DFT results

Ca8C (Fm-3m) was studied in r2SCAN, where its volume equals 37.0 Å³/atom.
Within r2SCAN+rVV10, CdNd2Sb4 (P-4m2) is found to have a volume of 29.0 Å³/atom.
Within r2SCAN+rVV10, TaZr5Si4 (P4/m) is found to have a volume of 18.1 Å³/atom.
Within r2SCAN, Ga3Fe2Mn4 (I4/mmm) is found to have a volume of 13.7 Å³/atom.
Within r2SCAN, CuPt3Y2 (R-3m) is found to have a volume of 18.0 Å³/atom.
La4N (Pm-3m) was studied in r2SCAN, where its volume equals 29.0 Å³/atom.
Within r2SCAN, Sr2Sb2O7 (Imma) is found to have a volume of 13.7 Å³/atom.
Sr7Ag8BeAs8O32 (P1) was studied in HSE06, where its volume equals 15.1 Å³/atom.
Within r2SCAN+rVV10, Sc4GeTe3 (Pm-3m) is found to have a volume of 24.0 Å³/atom.
Co3LaSi2 (Imma) was studied in r2SCAN, where its volume equals 14.1 Å³/atom.
Within HSEsol, Ca7Ag16CuTe16 (Cm) is found to have a volume of 26.4 Å³/atom.
Mo7WZr4O32 (P1) was studied in r2SCANh, where its volume equals 13.0 Å³/atom.
Within r2SCAN+rVV10, Cd3SiO5 (P4/nmm) is found to have a volume of 12.8 Å³/atom.
Within r2SCAN, Ga2Nb5Sb (I4/mcm) is found to have a volume of 17.7 Å³/atom.
Within r2SCANh, VGa12In8La11O48 (C2) is found to have a volume of 13.4 Å³/atom.
Au3SbSe2S2 (C2) was studied in r2SCAN+rVV10, where its volume equals 24.6 Å³/atom.